When ordered KAlSe1.5Te0.5 (C2, no. 5) (in the unit cell of Ag2Al2Se3Te) is calculated with r²SCAN, the min. optical phonon freq. at Γ (imag. as negative) is -36.32 cm^-1, the orientationally averaged electronic relative permittivity ε_r,∞ is 4.971 and the directionally averaged long-wavelength refractive index is 2.230. We ran r²SCAN on Ta2Nb2AsN3 (Pmm2, no. 25) ((001) plane strained biaxially by -1.6%) and found that its min. optical phonon freq. at Γ (imag. as negative) is 80.57 cm^-1. When TiNb3C4 (Pm-3m, no. 221) is calculated with LDA, the min. optical phonon freq. at Γ (imag. as negative) is 222.0 cm^-1. We ran r²SCAN on MAX-phase Ta2GaC ((0001) plane strained biaxially by +2.4%) and found that its min. optical phonon freq. at Γ (imag. as negative) is 64.59 cm^-1. We ran GGA-PBEsol on EuIr2Ge2 (I4/mmm, no. 139) (in the unit cell of CaIr2Ge2) and found that its min. optical phonon freq. at Γ (imag. as negative) is 102.8 cm^-1. We ran GGA-PBEsol on NaZr2PTe2 (R-3m, no. 166) (in the unit cell of NaZr2AsTe2) and found that its min. optical phonon freq. at Γ (imag. as negative) is 76.15 cm^-1. When MgSrF2 (R-3m, no. 166) is calculated with r²SCAN, the min. optical phonon freq. at Γ (imag. as negative) is -51.16 cm^-1. We ran HSE06 on Ba2GeO4 (I4/mmm) (+2% uniaxial strain along [001], other dimensions held) and found that its min. optical phonon freq. at Γ (imag. as negative) is 98.59 cm^-1.